First-principles data

monoclinic CaYO$_4$ (Cm) / HSE06 / computed band gap: 0.0 eV
(110) tetragonal Ti$_5$Zn$_4$Al surface (P4/mmm), 4.0 Å film / HSE06 / computed band gap: 0.0 eV
(11$\bar{2}$0) hexagonal SrHOCl surface (P6$_3$mc), 4.1 Å film / r2SCAN / computed band gap: 4.9 eV
(100) tetragonal LaRuGe surface (P4/nmm), 4.3 Å film / HSE06 / computed band gap: 0.0 eV
GaSe (Amm2) / HSE06+D3(BJ) / computed band gap: 1.9 eV; vs measured: GaSe (phase not stated): band gap = 2.02 eV (298 K)
(001) monoclinic YNiAu surface (P2$_1$/c), 10.3 Å film / HSE06 / computed band gap: 0.0 eV
hexagonal Mg$_3$Y$_3$RhPd$_2$ (P$\bar{6}$2m) / HSE06 / computed band gap: 0.0 eV
(10$\bar{1}$1) rhombohedral HfTa$_2$Nb$_2$ surface (R$\bar{3}$m), 11.7 Å film / HSE06 / computed band gap: 0.0 eV
orthorhombic Sc$_6$ZnCd$_4$Si (Amm2) / N12 / computed band gap: 0.0 eV
Ga-III (I4/mmm) / r2SCAN / computed band gap: 0.0 eV; vs measured: Ga (Cmce): band gap = 0 eV (a metal, no gap)
(100) tetragonal TiIrCoGe surface (I$\bar{4}$m2), 3.8 Å film / HISS / computed band gap: 0.0 eV
monoclinic PbBi$_2$Se$_4$ (C2/m) / rev-vdW-DF2 / computed band gap: 0.3 eV; vs measured: PbBi2Se4 (R-3m): band gap = 0.32 eV
(10$\bar{1}$0) rhombohedral IrF$_3$ surface (R$\bar{3}$c), 4.3 Å film / PBEsol / computed band gap: 0.0 eV
(100) orthorhombic La$_2$OSe$_2$ surface (Cmc2$_1$), 4.2 Å film / HISS+SOC / computed band gap: 3.9 eV
Al$_2$Si$_2$O$_7$, thin film exposing the (010) face, about 12 Å thick (on the ordered crystal's own axes), with Ga for the outermost Al / r2SCAN / computed band gap: 4.7 eV
(001) orthorhombic TiTaB$_3$ surface (Cmcm), 6.1 Å film / r²SCAN+SOC / computed band gap: 0.0 eV
(110) tetragonal ScV$_2$ surface (I4/mmm), 9.0 Å film / rev-vdW-DF2 / computed band gap: 0.0 eV
(10$\bar{1}$0) trigonal Fe$_3$Co$_2$Pt surface (P$\bar{3}$m1), 10.5 Å film / r2SCAN / computed band gap: 0.0 eV
Sr$_2$Ni$_3$, thin film exposing the (100) face, about 8 Å thick, with Eu for the outermost Sr / HISS / computed band gap: 0.0 eV
(11$\bar{2}$0) rhombohedral BaSrPtGe surface (R3m), 4.4 Å film / HSE12s / computed band gap: 0.0 eV
Ca2O2Cl3 (C2/m), (010) surface, 8.0 Å film / HSE06 / computed band gap: 0.3 eV
Hf4AuGeN2 (P-6m2), (11-20) surface, 8.0 Å film / PBEsol / computed band gap: 0.0 eV
rhombohedral Zr$_2$TiVN$_4$ (R3m) / PBEsol / computed band gap: 0.0 eV
tetragonal CuGa$_2$Te$_4$ (I$\bar{4}$2m) / HSE06 / computed band gap: 0.0 eV